DFT results

## bare GaAs(111)A-(2×2), neutral Si atom on As's site, 1.66 nm² surface cell
HSE06-D3(BJ)//r²SCAN+rVV10 results
remark: r2SCAN+rVV10 missed its lab check; a carrier lies partly on the slab's underside; its electronic state is in doubt
energy change on moving the atom from the sixth atomic layer to a fourfold second-layer site, negative if favourable: -0.13 eV
segregation energy from the sixth atomic layer to the second atomic layer (a threefold site), negative if favourable: -0.16 eV
layer-6-to-layer-4 segregation energy, negative values favour segregation: -0.04 eV

## bare GaAs(111)A-(2×2), neutral Sb atom on As's site, 1.66 nm² surface cell
HSE06-D3(BJ)//r²SCAN+rVV10 results
remark: r2SCAN+rVV10 missed its lab check
energy change on moving the atom from the sixth atomic layer to a fourfold second-layer site, negative if favourable: -0.13 eV
segregation energy from the sixth atomic layer to the second atomic layer (a threefold site), negative if favourable: -0.19 eV
layer-6-to-layer-4 segregation energy, negative values favour segregation: -0.06 eV